Simulation summary

- ordered In₀.₅Ga₀.₅Se (R3m), +1% biaxial strain parallel to (0001): PBE+D3(BJ) volume 27.0 Å³/atom
- Hf2ZrTaO8 (Amm2): GGA-PBEsol longest distance from Zr to its first shell of neighbours 2.383 Å
- Ga3InN4 (I4/mmm), on the lattice of Sc3InN4: GGA-PBEsol mean distance to the nearest neighbour 2.206 Å, mean distance from the Ga site to its 6 nearest neighbours 2.244 Å
- TiCo₂Nb (P4/mmm): GGA-PBE (remark: not the ground state) magnetic moment 0.65 μB/atom